## C on Si's site with added H near the interface of SiO2 on the polar faces of 4H-SiC, 1.4 Å into the 4H-SiC from interface 2, the C face, (000-1), of 4H-SiC against SiO2
HSE results
remark: one site in one model; a metastable level; includes a wider rearrangement of the stack; its depth differs with its charge; this method missed its lab check
ε(+3/+2) − E_VBM, 4H-SiC: 1.14 eV